Relaxed structures from a DFT study of the reaction Ru(Me-amd)2(CO)2* → Ru(Me-amd)(CO)2* + Me-amd* on Ru(10-15) precovered with 5.9 NH per nm²

They can include metastable forms and reference structures, such as a clean host or a free molecule. Learned potentials proposed many of the starting structures, and made any amorphous part.

A slab (H10N10Ru100), relaxed in rev-vdW-DF2 with the first 50 atoms held:
120
Lattice="14.2115 0 0 -6.4626 11.9131 0 0 0 25" pbc="T T F"
Ru 7.378 0.919 6
Ru 6.086 3.302 6
Ru 4.793 5.684 6
Ru 3.501 8.067 6
Ru 2.208 10.449 6
Ru 0.273 0.148 6.134
Ru -1.02 2.53 6.134
Ru -2.312 4.913 6.134
Ru -3.605 7.296 6.134
Ru -4.897 9.678 6.134
Ru 4.793 1.058 6.804
Ru 3.501 3.441 6.804
Ru 2.208 5.824 6.804
Ru 0.916 8.206 6.804
Ru -0.377 10.589 6.804
Ru 11.899 0.288 6.937
Ru 10.607 2.67 6.937
Ru 9.314 5.053 6.937
Ru 8.022 7.435 6.937
Ru 6.729 9.818 6.937
Ru 2.208 1.198 7.607
Ru 0.916 3.581 7.607
Ru -0.377 5.963 7.607
Ru -1.669 8.346 7.607
Ru -2.962 10.728 7.607
Ru 9.314 0.427 7.741
Ru 8.022 2.81 7.741
Ru 6.729 5.192 7.741
Ru 5.437 7.575 7.741
Ru 4.144 9.958 7.741
Ru -0.377 1.338 8.41
Ru -1.669 3.72 8.41
Ru -2.962 6.103 8.41
Ru -4.254 8.485 8.41
Ru -5.547 10.868 8.41
Ru 6.729 0.567 8.544
Ru 5.437 2.949 8.544
Ru 4.144 5.332 8.544
Ru 2.852 7.714 8.544
Ru 1.559 10.097 8.544
Ru 11.25 1.477 9.214
Ru 9.957 3.86 9.214
Ru 8.665 6.242 9.214
Ru 7.372 8.625 9.214
Ru 6.08 11.008 9.214
Ru 4.144 0.706 9.348
Ru 2.852 3.089 9.348
Ru 1.559 5.471 9.348
Ru 0.267 7.854 9.348
Ru -1.026 10.237 9.348
Ru 8.689 1.622 10.008
Ru 7.385 4.002 10.013
Ru 6.097 6.398 10.015
Ru 4.78 8.776 9.987
Ru 3.499 11.128 9.998
Ru 1.564 0.844 10.122
Ru 0.264 3.235 10.12
Ru -1.03 5.604 10.1
Ru -2.308 7.997 10.112
Ru -3.602 10.369 10.11
Ru 6.072 1.759 10.78
Ru 4.773 4.121 10.796
Ru 3.5 6.52 10.805
Ru 2.216 8.905 10.807
Ru 0.91 11.283 10.793
Ru 13.179 0.981 10.936
Ru 11.857 3.344 10.936
Ru 10.603 5.744 10.913
Ru 9.268 8.109 10.934
Ru 8.002 10.517 10.931
Ru 3.47 1.881 11.636
Ru 2.163 4.225 11.589
Ru 0.904 6.585 11.581
Ru -0.425 9.054 11.645
Ru -1.741 11.409 11.63
Ru 9.291 3.504 11.745
Ru 10.591 1.164 11.802
Ru 7.991 5.867 11.75
Ru 6.759 8.24 11.794
Ru 5.451 10.66 11.887
Ru -1.597 6.843 12.339
Ru 0.955 2.073 12.365
Ru -0.381 4.468 12.365
Ru -2.984 9.151 12.36
Ru -4.221 11.573 12.371
Ru 7.93 1.307 12.462
Ru 6.657 3.619 12.482
Ru 5.454 5.954 12.455
Ru 4.07 8.316 12.639
Ru 2.709 10.763 12.675
Ru 11.215 4.667 13.136
Ru 9.991 6.837 13.14
Ru 5.481 1.439 13.217
Ru 12.611 2.248 13.206
N 5.753 9.174 13.247
Ru 8.736 9.358 13.204
N 4.349 11.709 13.24
Ru 7.484 11.777 13.223
Ru 4.219 3.749 13.308
Ru 2.853 6.192 13.323
Ru 0.261 11.082 13.265
Ru 1.574 8.508 13.378
N -0.461 8.119 13.522
N 0.048 1.618 14.124
N -1.367 4.059 14.08
N -3.856 8.533 14.091
N -5.099 11.077 14.138
H 6.027 9.33 14.225
H 4.633 11.864 14.216
H -0.981 8.63 14.254
N 3.167 7.851 14.393
N 1.679 10.311 14.406
N 3.451 4.863 14.639
H 0.446 1.844 15.045
H -0.999 4.296 15.009
H -3.498 8.7 15.039
H -4.705 11.293 15.063
H 3.478 8.057 15.349
H 1.997 10.46 15.37
H 3.842 5.067 15.568
